Simulation summary

crystal, space group, system, method, mean Sc 2p3/2 binding energy with a core hole [eV], range of the Sc 2p3/2 binding energies over the sites [eV]
ZnSc15N16 (zinc scandium nitride), Im-3m, element: Sc, "r2SCAN, with a core hole", 397.83, 0.20